Calculated properties

A neutral missing Mo atom (VMo) in TaWMoN3 (space group P3m1, #156) (supercell of 24 atoms) was studied in DFT-PBEsol, where its density of states N(E) averaged over approximately EF ± 0.4 eV equals 0.277 states/eV per atom.